Computed values

Within r2SCAN meta-GGA, GdNi7O12 in Im-3, No. 204 is found to have an average volume per atom of 9.2 Å3/atom.

A (100) slab of Mn3Os4Si in Im-3m, No. 229 was studied in r2SCAN meta-GGA, where its γ_surf equals 2.93 J m⁻².

Within r²SCAN+rVV10, a (010) slab of cesium tetrathioarsenate in Pnma, No. 62 is found to have an ionization energy of 3.98 eV.

In the lab, AlCaNdO4 (K2NiF4 type, I4/mmm) shows a density of 5.52 g/cm³. Within HSE06 hybrid DFT, AlCaNdO4 in Cmmm, No. 65 is found to have a theoretical density of 5.58 g/cc and an energy relative to competing phases of 18 meV per atom.

A (01-18) slab of Fe2Mn4V5 in R-3m, No. 166 was studied in r2SCAN meta-GGA, where its γ_surf equals 2.48 J m⁻².

Within a learned potential, on slabs that it relaxed and DFT didn't, CoSi2Ti6 in P-62m, No. 189 (face: (0 0 1)) is found to have a weighted surface energy ⟨γ⟩ from the Wulff construction (slabs optimised with an ML potential, not with DFT) of 2.40 J m⁻², a fractional contribution of the dominant facet family to the Wulff surface area, using MLFF-relaxed rather than DFT-relaxed slabs of 33 %, a flatness of the Wulff polyhedron based on surface slabs relaxed only with a machine-learned force field of 1.06, a Wulff shape elongation (MLIP-relaxed slabs, no DFT relaxation) of 1, a sphericity of the equilibrium crystal shape from slabs relaxed with a machine-learning potential rather than DFT of 0.97 and a Wulff area fraction of {001} from slabs relaxed with a machine-learned potential and not with DFT of 5 %.

STa4 in P4/nmm, No. 129 was studied in optB88-vdW, where its enthalpy of formation equals -0.38 eV per atom.

Within HSE06 hybrid DFT, HgIr2Se4 in P2/m is found to have a calculated minimum direct band gap of 0.54 eV and a calculated Eg^SOC of 0.49 eV.

Within HSEsol, Ag16Cd8RuS8Se24Si7 in Cm, No. 8 is found to have an average volume per atom of 24.1 Å3/atom.

Within r2SCAN meta-GGA, BIr12Zn12 in Cm, No. 8 is found to have an enthalpy of formation of -0.19 eV per atom.

RuSe8Ti4 in P-3m1, No. 164 was studied in r2SCAN meta-GGA, where its enthalpy of formation equals -1.16 eV per atom.

A Cu_i center in In18N20W in Pmn2_1, No. 31 was studied in r2SCAN meta-GGA (remark: may include the filling of a band), where its binding energy Eb of one inserted Cu atom equals 0.27 eV.

A (110) slab of Zn5Zr in F-43m, No. 216 was studied in r2SCAN meta-GGA (remark: perhaps lowered by a distortion), where its γ_surf equals 0.74 J m⁻².

Within r2SCAN meta-GGA, a (0001) slab of N6Ta2Zr3 in P-3m1, No. 164 is found to have a work function φ of 5.06 eV.

Within r²SCAN+rVV10, K5H(CN2)2 in P4/ncc, No. 130 is found to have a shear elastic modulus of 14 GPa and an E of 37 GPa.

Ba3H2Lu2O5 in P4/nmm, No. 129 was studied in HSEsol, where its enthalpy of formation equals -2.63 eV per atom.